Q: What does r²SCAN give for Co₄B₃ in No. 15?
A: The shear modulus is 132 GPa, the Young's modulus is 339 GPa, the Poisson ratio is 0.28, the density is 7.72 g/cm³, the hydrostatic bulk modulus is 261 GPa and the universal anisotropy index is 0.37.

Q: What does r²SCAN give for Sc₆Co₅Al in No. 71?
A: The resistivity times mean free path along worst axis is 33.3 ×10⁻¹⁶ Ω m² and the spin polarisation of current is 72 %.

Task: estimate the r²SCAN result for La₂Ir₄As₃P in No. 115.
Answer: unscreened plasma energy of free electrons 3.38 eV, least unscreened plasma energy over polarisations 2.69 eV, lowest plasmon 17.83 eV, sunlight absorbed by an opaque piece 51 %, daylight through a 10 nm film 29 % and width of hyperbolic range 0.00 eV

Q: What does r²SCAN give for TaRuP in No. 189?
A: The net spin moment (with spin-orbit coupling) is 0.22 μB per formula unit.

Task: estimate the r²SCAN result for Zr₂ZnAs in No. 38.
Answer: interband ε2 (3 eV) 13 and interband ε2 (5 eV) 8.8

Q: What does r²SCAN+rVV10 give for AgVP₂S₆ in No. 13?
A: The mean Bader basin volume (Ag) is 18.3 Å³, the mean Bader basin volume (V) is 9.9 Å³, the mean Bader basin volume (P) is 10.7 Å³ and the mean Bader basin volume (S) is 25.9 Å³.

Q: What does r²SCAN+U+rVV10 shifted to the HSE06 gap give for NiTc₂O₈ in No. 164?
A: The refractive index at long wavelengths is 2.14, the electronic permittivity is 4.58, the refractive index at 589 nm is 2.24, the birefringence at long wavelengths is 0.016, the birefringence at 589 nm is 0.026 and the Abbe number is 16.

Q: What does r²SCAN give for Ba2Zn3SnGe4 in P-4m2?
A: The nearest neighbours (Zn–Ge) is 2.59 Å, the nearest neighbours (Sn–Ge) is 2.76 Å and the nearest neighbours (Ba–Ge) is 3.44 Å.

Q: What does r²SCAN give for Sr2PdAu4Sn3 in P-4m2?
A: The permittivity at 633 nm (ε1) is -4.9 and the permittivity at 633 nm (ε2) is 16.

Task: estimate the r²SCAN result for MgNi₂RuC in No. 123 (remark: metallic, and in good metals electrons carry most of the heat).
Answer: bulk over shear modulus 1.99, longitudinal sound speed 6.85 km/s, transverse sound speed 3.76 km/s, mean sound speed 4.19 km/s, Debye temperature 552 K and minimum lattice thermal conductivity 1.6 W/(m K)

Task: estimate the r²SCAN result for Dy₄Ni₂InGe₄ in No. 12.
Answer: elastic constant (C44) 73.9 GPa, elastic constant (C55) 51.3 GPa, elastic constant (C66) 71.6 GPa, elastic constant (C15) -13.6 GPa, elastic constant (C25) 7.2 GPa and elastic constant (C35) 3.1 GPa

Q: What does r²SCAN give for PrCdTl in P63/mmc?
A: The states at the Fermi level is 0.50 per eV per atom.